DFT results

r2SCAN (VASP) predicts that Ga_Si at the ISF on the (111) plane in silicon (Fd-3m) (charge 0, with its carrier, as in a heavily doped crystal) has a Bader charge on Ga at the site closest to the fault plane of 0.1 e, a distance from Ga on the site closest to the fault plane to its nearest Si neighbor of 2.383 Å, an off-center displacement of Ga at the site closest to the fault plane of 0.02 Å, a Bader charge of Ga far from the fault of 0.1 e, a d_min(Ga–Si) far from the fault of 2.374 Å and a Ga off-site displacement (far from the fault plane) of 0.00 Å. r2SCAN+rVV10 predicts that a 5-layer stack of WSe2 in AbA CaC AcA BaB AbA stacking (sites lettered from the bottom, anions in capitals) (remark: not checked against measurements) has a zone-center VBM energy with the top-side vacuum level set to zero of -5.027 eV, a fraction of the VBM state localized on layer 1 from the bottom of 10 %, a fraction of the VBM state localized on layer 2 from the bottom of 35 %, a fraction of the VBM state localized on layer 3 from the bottom of 36 %, a fraction of the VBM state localized on layer 4 from the bottom of 15 % and a fraction of the VBM state localized on layer 5 from the bottom of 2 %. PBEsol at r2SCAN's lattice predicts that the C-W pair (C_O–W_In) in c-indium(III) oxide (charge +1, C1 symmetry, local vibrational mode: the highest of 2, mainly a stretch of W-C) (remark: its lab check passed, but had no case like this) has a ν_harm of 964 cm-1. TASK on r2SCAN geometries gives Hf-doped In2O3 (Ia-3, 9.5×10²⁰ cm⁻³, 3.12% of In sites substituted) (periodic array of neutral dopants, site beside 6 O, at the undoped r2SCAN lattice, site symmetry 2, no spin-orbit coupling) (remark: not checked against measurements; another form is close in energy, and other methods may prefer it) a band velocity at the Fermi surface normalized to the undoped band's (corrected for the dopant array's band folding) of 0.98, an unfolded spectral weight at the Fermi wave vector k_F of 98 %, a Hf character of the band at the Fermi surface of 0.6 % and a replaced-atom character of the undoped band at the Fermi surface of 1.7 %. ωB97M-V//r2SCAN+rVV10 gives HfCl4 adsorbed on a full inhibitor layer of 1,2,4-triazole (bound by triazole + OH* → C2H2N3* + H2O; 3.4 per nm²), less one molecule per cell, on a-SiO2 (4.1 OH/nm²) (1.45 nm² cell) (remark: not checked against measurements; one patch of a glass that a learned potential made; the slab has a lower form) a molecular adsorption energy (negative if bound) of -1.81 eV. r2SCAN-D4//ωB97X-D3(BJ) predicts that gaseous YFCl2 (name: dichlorofluoroyttrium) (remark: not checked against measurements) has a vertical ionisation energy (VIE) of 10.89 eV, an adiabatic IP of 10.24 eV, a vertical electron affinity (VEA) of 1.31 eV, an EA_adiab of 1.40 eV and a VDE (anion) of 1.57 eV. r²SCAN gives Heusler Pd2ScAl (Fm-3m) (r2SCAN structure) (remark: the lattice has imaginary phonons at 295 K in one or more functionals) an average Fermi velocity of 6.93 ×10⁵ m/s. ωB97M-V//ωB97X-D3(BJ) gives the gas-phase dissociative electron attachment e⁻ + RhCp(chd) → Rh(chd) + Cp⁻ (chd: 1,3-cyclohexadiene) (remark: not checked against measurements) a thermochemical threshold at 0 K of 2.63 eV. HSE06-D3(BJ) on r2SCAN+rVV10 geometries gives an antiparallel bilayer of WS2 midway between AbA BaB and AbA CbC stacking (sites lettered from the bottom, anions in capitals) (remark: not checked against measurements; sensitive to the layer spacing, which this method didn't relax) a total energy referenced to the AbA BaB-stacked structure of 33.01 meV per unit cell. r2SCAN-D4//PBE0-D3(BJ) gives the gas-phase reaction Mo(NtBu)2I2 → Mo(NtBu)2I + I a bond strength as the dissociation enthalpy at T = 298 K of 292.3 kJ/mol. harmonic transition-state theory on optB88-vdW//rev-vdW-DF2 predicts that the reaction CCHCHCHC* + O* → CCHCCHC* + OH* on Ni(111) (remark: the same calculation in rev-vdW-DF2 missed its lab check on barriers; a much lower path may exist) has a log10(k_f/s⁻¹) at 200 °C, per site at unit coverages of -8.4, a log10(k_f/s⁻¹) at 300 °C, per site at unit coverages of -4.6, a log10(k_f/s⁻¹) at 400 °C, per site at unit coverages of -2.0 and a log10 of the reverse rate constant in s⁻¹ at 300 °C, per site at unit coverages of 3.9. r²SCAN gives a regular In-O bond near the interface of amorphous Al2O3 on amorphous In3GaZn2O8 (3.3 Å into the amorphous In3GaZn2O8 from interface 2, total charge 0, reaction: In-O + H2 → In-H + H-O) (remark: one path at one site in one model; the bonds that change differ from those named; an end point may not be fully relaxed; the path dips below its end; not checked against measurements) a reaction energy ΔE_r (E_FS − E_IS) of 0.07 eV.